Relaxed structures from a DFT study of a free-standing (001) film of 6 cation layers cut from antipolar orthorhombic (Pbca) ZrO2; indexed on a 10.1 × 5.3 × 5.1 Å cell, bare

They can include metastable forms, forms that only their symmetry keeps from distorting, and reference structures, such as a clean host or a free molecule. Many lattices were held, and may come from another functional. Learned potentials proposed many of the starting structures, and made any amorphous part.

A film (48 O and 24 Zr atoms), relaxed in r2SCAN+rVV10:
72
Lattice="5.2627 0 0 0 10.0684 0 0 0 29.4" pbc="T T F"
O 1.503 4.061 7.006
O 4.336 6.33 7.03
O 4.405 9.177 7.057
O 4.156 2.053 7.223
Zr 0.338 5.219 8.041
Zr 3.395 7.719 8.005
Zr 2.712 2.97 8.147
Zr 4.914 0.545 8.291
O 1.526 1.425 8.648
O 1.75 6.564 8.616
O 4.009 4.301 9.179
O 3.645 9.284 9.459
O 0.956 9.304 9.607
O 1.348 4.141 9.693
O 4.13 6.849 9.764
O 3.874 1.81 9.885
Zr 2.322 0.463 10.525
Zr 2.517 5.641 10.51
Zr 5.03 3.297 10.87
Zr 5.017 8.37 10.93
O 1.069 1.81 11.407
O 1.165 6.851 11.371
O 3.934 4.829 11.838
O 3.882 9.879 11.961
O 1.334 4.445 12.25
O 1.298 9.46 12.221
O 4.132 7.426 12.637
O 4.172 2.466 12.657
Zr 0.195 0.92 13.192
Zr 0.238 5.939 13.183
Zr 2.836 3.723 13.547
Zr 2.846 8.758 13.56
O 1.556 7.205 14.05
O 1.559 2.172 14.063
O 3.968 5.232 14.509
O 3.965 0.212 14.564
O 1.285 9.855 14.837
O 1.282 4.835 14.891
O 3.691 7.895 15.338
O 3.694 2.862 15.351
Zr 2.404 1.309 15.84
Zr 2.414 6.344 15.854
Zr 5.012 4.128 16.218
Zr 5.054 9.147 16.209
O 1.079 7.601 16.744
O 1.12 2.642 16.764
O 3.952 0.608 17.18
O 3.917 5.622 17.15
O 1.368 0.189 17.44
O 1.316 5.238 17.563
O 4.086 3.216 18.03
O 4.183 8.258 17.993
Zr 0.235 1.698 18.471
Zr 0.222 6.771 18.53
Zr 2.734 4.426 18.891
Zr 2.93 9.605 18.875
O 1.379 8.257 19.515
O 1.12 3.219 19.638
O 3.904 5.926 19.707
O 4.296 0.763 19.794
O 1.608 0.784 19.942
O 1.244 5.766 20.221
O 3.501 3.504 20.785
O 3.728 8.642 20.752
Zr 0.34 9.521 21.109
Zr 2.543 7.097 21.253
Zr 1.856 2.348 21.397
Zr 4.915 4.848 21.358
O 1.099 8.015 22.178
O 0.848 0.89 22.344
O 0.916 3.739 22.372
O 3.752 6.006 22.394
